DFT results

PBEsol run on Sc3In2AlN6 (space group C2/m), (100) surface, 14.3 Å film finished: surface formation energy = 2.05 J/m2